When an antiparallel bilayer of GaSe-type AlS with its upper layer shifted 5/12 of the cell's long diagonal from AbbA AccA stacking (sites lettered from the bottom, anions in capitals, AbbA BaaB is at 1/3) is calculated with r2SCAN+rVV10 (remark: not checked against measurements), the energy relative to AbbA BaaB stacking is 6.65 meV per unit cell and the interlayer spacing between the facing atomic planes is 3.323 Å.

We ran DD-PBE0 on HSE06 geometries on Ga on the Mg site neighboring a missing Mg atom in rock salt magnesium oxide (charge +1, spin 1, about C2v symmetry, nucleus: Ga with 6 O at 1.97 to 2.10 Å, part of the defect, 3.57 Å from the atom with the most spin) (remark: the isotropic part lacks core polarization) and found that its isotropic ⁶⁹Ga hyperfine coupling a is -1.70 MHz and its axial ⁶⁹Ga hyperfine coupling b (A∥ = a + 2b) is 0.21 MHz.

We ran r2SCAN on B on Si's site with added H near the interface of Si3N4 on Si(001) (3.8 Å into the Si from interface 1) (remark: one site in one model; shallow levels aren't counted) and found that its stable charge across the gap of Si is 0.00 e.

When the reaction Si-H + CH3OH → Si-OCH3 + H2 of one molecule with one Si-H bond in a-Si:H with 10 at.% H (H12Si108 model) (at the bond with the lowest transition state found) is calculated with r2SCAN on r2SCAN+rVV10 geometries (remark: barely checked against measurements; a learned potential made the glass; probably about 0.2 eV too low, to judge by coupled cluster on molecules), the activation barrier (from the molecule's lowest state beside the bond) is 1.37 eV.

We ran DD-RSH-CAM on Pt on Ta's site in ferroelectric LiTaO3 in R3c (remark: a further charge may be stable) and found that its lowest stable charge is -3 e.

We ran r2SCAN on an O atom (bonded to 2 In and 2 Zn; 3.16 Å from the defect) at an O vacancy holding one H (charge -1; as H on metal; the missing O was bonded to 1 In and 3 Zn; nearest metals Zn at 1.5 Å, Zn at 1.9 Å, In at 2.2 Å, Zn at 2.7 Å and Zn at 2.9 Å) in amorphous In-Zn oxide (In:Zn = 1:3) (remark: such values missed their lab check; a learned potential made the glass; it may ionize in a larger cell; metals trap two of the electrons, and in HSE06 such forms are almost never as stable as charge +1; the sign means little, as η is near 1) and found that its quadrupole coupling C_Q of ¹⁷O is -0.86 MHz and its field-gradient asymmetry η is 0.93.

We ran RPBE on r2SCAN geometries on Cr on the Ni site in trinickel silicide (Ni3Si) in Pm-3m (rich limits set by the pure elements or spontaneous vacancies, ignoring other compounds) (remark: not checked against measurements) and found that its solution energy (Ni-rich, Cr from bulk Cr) is 0.77 eV and its solution energy (Si-rich, Cr from bulk Cr) is 0.20 eV.

We ran a mean-field microkinetic model on optB88-vdW//rev-vdW-DF2 (worse than guessing on published processes) on AB-type Pt-on-Pt(111) thermal ALD (A = Pt(acac)2, B = CH3CH(CH3)OH) (doses: 10 Pa for 2 s then 100 Pa for 10 s, with 5 s purges, acac: acetylacetonate) (remark: this model missed its lab check; the model has no sink for the precursor's carbon, so any that stays limits growth; unlimited, CVD-like growth from an endless supply of gas, with solid C favoured) and found that its net Pt growth per cycle (400 °C) is 1.2 atoms/nm².